Simulation summary

| crystal | case | method | remark | result |
|---|---|---|---|---|
| N<sub>2</sub>H<sub>4</sub>/Ir(111) with 3.1 acac nm⁻² preadsorbed | 1.61 nm² cell, acac: acetylacetonate | rev-vdW-DF2 | the layer rearranges into a higher form than its reference, and a lower one may exist; the layer has a lower arrangement that the search missed; the search may have missed a lower arrangement of the layer | total net Bader charge summed over the adsorbate atoms 0.39 e; work function change upon adsorption, ΔΦ 0.10 eV; top harmonic vibrational frequency of the adsorbed species 3365 cm-1 |
| Pt(MeCp)Me3 adsorbed on Si(100)-(2×1), with one F on each dimer atom | coverage 0.85 per nm², intact | r²SCAN+rVV10 | - | q<sub>ads</sub> (Bader, net) 0.08 e; vacuum level shift ΔE<sub>vac</sub> due to adsorption -0.41 eV |